We ran r2SCAN on Be4ThN4 [Cmmm, orthorhombic] and found that its net magnetic moment μ is 0.00 μB/atom.

When molybdenum sulfide selenide [Pnnm, orthorhombic] is calculated with r2SCAN, the shear modulus is 27 GPa and the Young's modulus is 65 GPa.

We ran r2SCAN on BaPdAs [P63/mmc] and found that its B_0 is 65 GPa.

When the Li2B6O9F2(021) surface [Cc, monoclinic] is calculated with r2SCAN (remark: perhaps lowered by a distortion), the surface energy per unit area is 0.79 J/m^2.

When ScTiC [F-43m, cubic] is calculated with PBEsol, the volume per atom is 14.9 Å^3/atom.

We ran r2SCAN on Ti4GaGe3Sb3Te [P-4m2, tetragonal] and found that its N(E_F) is 0.477 per eV per atom.

When Li16Zn8Ge8O31(O2) [P1, triclinic] is calculated with HSE06, the calculated smallest direct band-gap energy E_g,dir is 4.34 eV and the calculated band gap in the presence of spin-orbit coupling is 4.24 eV.

When KHf2N3 [I4/mmm] is calculated with r2SCANh, the volume per atom is 15.2 Å^3/atom.

We ran r2SCAN on Mo3Co2Si3 [P63/mcm, hexagonal] and found that its heat of formation is -0.36 eV per atom.

When NaBaHfSbO6 [P42/mmc, tetragonal] (ion: Cu, by: interstitial, directions: 1) is calculated with HSE06 (on a learned potential's structures, which DFT didn't relax again where its forces were small, with any size correction from that potential's own relaxations, and in HSE06's lattice), the copper interstitial migration energy along the most favorable pathway (HSE06) is 3.68 eV.

When SrAg3Au2 [P4/nmm, tetragonal] is calculated with r2SCAN+rVV10, the net magnetic moment μ is 0.00 μB/atom.

We ran r2SCAN on the Sn6As4OS(20-1) surface [Pm, monoclinic] and found that its surface energy per unit area is 0.26 J/m^2.